First-principles data

TiTaC$_2$ (11-20) surface in R-3m, 7.8 Å film by PBE -> mean density of states in a window of roughly ±0.2 eV centred on E$_F$ 0.365 states/eV per atom
Y$_3$Ag$_3$PbSi$_2$ in P-6 by r2SCAN (remark: doubtful: it includes the strain energy of another functional's geometry) -> energy relative to the composition-weighted average of YAgPb and YAgSi in their P-62m forms 30.4 meV atom⁻¹
TiRhCl$_6$ in C2, nanosheet, 2 layers by PBE+D3(BJ) -> maximum site-projected spin moment 0.412 Bohr magnetons
Ba$_2$Te$_3$ (110) surface in I4$_1$md, 4.7 Å film by rSCAN -> conduction band minimum below the vacuum level 2.96 eV
K$_2$MnPI in Ima2, neutral interstitial potassium, 30-atom cell by HSE06 (remark: not the ground state) -> calculated largest spacing between adjacent energy levels near the Fermi level 0.826 eV, calculated electronic gap between occupied and empty levels 0.826 eV, total spin magnetic moment of the cell 29 Bohr magnetons, maximum site-projected spin moment 4.234 Bohr magnetons
berndtite (stannic sulfide) in P-3m1, nanosheet, 1 layer by vdW-DF-cx -> conduction band minimum below the vacuum level 5.31 eV [observed: SnS2 (P-3m1): electron affinity 4.2 eV]
Fe$_3$CoB$_2$ in Fmm2, neutral vacant iron site (next to 4 B, 4 Co and 7 Fe), 36-atom cell, from the pure elements by PET-OMat-S (machine-learned potential) -> formation energy 1.91 eV
Cu$_4$SnP$_{10}$ in R3m, oxygen at the phosphorus position (site 1 of 4), 1 in 20 by LDA (remark: doubtful: it includes the strain energy of another functional's geometry) -> substitutional energy -0.66 eV
Ni$_3$Al$_2$ in P4/mmm, palladium at the nickel position (next to 4 Al and 10 Ni), 1 in 24 by r2SCAN (remark: doubtful: it includes the strain energy of another functional's geometry) -> substitutional energy -0.15 eV
SnSi$_5$C$_6$ in Cm by PET-OMAD-S (machine-learned potential) -> enthalpy of formation -0.02 eV/atom
Sc3InN4 in I4/mmm, neutral N vacancy (next to 2 In and 4 Sc), 32-atom cell, from the pure elements by PBEsol -> formation energy 2.05 eV
TaNb$_2$C$_3$ in Immm by MACE-MPA-0 (machine-learned potential) -> enthalpy of formation -0.58 eV/atom
rock-salt germanium carbide (001) surface, 10.8 Å film by WC (remark: doubtful: it includes the strain energy of another functional's geometry) -> surface energy σ 0.87 J m⁻²
Zn$_2$SeS in Pmn2$_1$ by HSE06 -> calculated band gap E$_g$ 2.83 eV
HfTiSi$_2$ in Pmc2$_1$ by SevenNet-l3i5 (machine-learned potential) -> average volume per atom 16.2 Å^3/atom
metallic silver in R-3m by r2SCAN -> mean density of states in a window of roughly ±0.2 eV centred on E$_F$ 0.269 states/eV per atom, avg. Fermi velocity v$_F$ 13.78 10⁵ m/s
hexagonal close-packed aluminium (10-10) surface, 14.8 Å film by r2SCAN (remark: doubtful) -> mean density of states in a window of roughly ±0.2 eV centred on E$_F$ 0.430 states/eV per atom
HfZrTi$_2$O$_8$ in C222 by PBE -> mean interatomic distance between hafnium and its 6 nearest neighbouring atoms 2.073 Å
ε-gallium monotelluride, nanosheet, 2 layers by rev-vdW-DF2 -> mean nearest-neighbor separation 2.571 Å, distance between the outermost atomic planes 13.41 Å, mean layer spacing 8.404 Å
InGa$_2$Al$_3$P$_6$ in Cm, tin at the gallium position (site 2 of 2), 1 in 6 by PBE+D3(BJ) (remark: doubtful: it includes the strain energy of another functional's geometry) -> substitutional energy 1.47 eV
M'-yttrium orthotantalate (010) surface, 16.3 Å film by PBE -> conduction band minimum below the vacuum level 3.38 eV
Ta2Nb3N5 in C2, (100) surface, 15.5 Å film by TPSS -> calculated band gap E$_g$ 0.00 eV
TiSi$_2$TaC$_4$ in P3m1, vanadium at the titanium position, 1 in 4 by PBEsol (remark: doubtful: it includes the strain energy of another functional's geometry) -> substitutional energy 0.69 eV
Ni3Sn in P63/mmc, (0001) surface, 10.5 Å film by SevenNet-0 (machine-learned potential) -> surface energy σ 1.20 J m⁻²
WSSe in P3m1 by PET-MAD-S 1.6+D3(BJ) (machine-learned potential) -> average volume per atom 19.3 Å^3/atom
MgZnHF$_3$ in Cmcm by PET-MAD-S 1.6 (machine-learned potential) -> lowest optical phonon frequency at Γ (imaginary shown as negative) 90.51 cm⁻¹
BaPCl in Cc, (010) surface, 4.7 Å film by LAK -> conduction band minimum below the vacuum level 2.18 eV
GaAl$_4$Sb$_5$ (100) surface in Imm2, 8.7 Å film by LDA -> conduction band minimum below the vacuum level 4.29 eV
InVO3 in Pnma by PBEsol -> enthalpy of formation -1.90 eV/atom
InGa$_4$AlN$_6$ (010) surface in Cm, 9.8 Å film by PBE0@PBE -> ionisation energy 7.20 eV
GaAl$_3$PSb$_2$As in Pm by PET-OMAD-S (machine-learned potential) -> average volume per atom 25.0 Å^3/atom
YSc$_2$InN$_4$ in P2/m, neutral scandium-on-yttrium antisite, 32-atom cell, from the pure elements by SevenNet-0 (machine-learned potential) -> formation energy -0.41 eV